Formula	Space group	Case	Functional	Remark	E_form [eV atom⁻¹]	experiment
GeZrCSn	R3m	-	DFT-LDA	-	0.21	-
WReS2Se2	P-6m2	-	DFT-LDA	-	-0.51	-
Sc2AlN3	C2/m	-	DFT (PBE)	-	-1.60	-
NbReS4 (niobium rhenium sulfide)	-	2D slab	r2SCAN meta-GGA	doubtful: it includes the strain energy of another functional's geometry	-0.98	-
InGaZnO4 (indium gallium zinc oxide)	R3m	-	PBE+D3(BJ)	doubtful: it includes the strain energy of another functional's geometry	-1.68	-
ordered InAs0.75Sb0.25	Cm	-	RPBE+D3	doubtful: it includes the strain energy of another functional's geometry	-0.21	-
TaVO4 (tantalum vanadium oxide)	Cmmm	-	r²SCAN+rVV10	doubtful: it includes the strain energy of another functional's geometry	-2.96	-
D023 Al3Ti	-	-	MACE-MPA-0 (machine-learned potential)	-	-0.39	Al3Ti (γ, I4/mmm): formation enthalpy = -142.3 kJ/mol, or -0.3687 eV/atom
Hf3TiNb2N6	P-3m1	-	PET-OMat-S (machine-learned potential)	-	-1.53	-
BaFe9Ge2 (barium iron germanide)	I41/amd	-	DFT (PBE)	-	0.10	-
NiRu3GeSi3	Pm	-	SevenNet-l3i5 (machine-learned potential)	-	-0.51	-
MgNa2GeO4	Pmm2	-	MACE-MPA-0 (machine-learned potential)	-	-1.93	-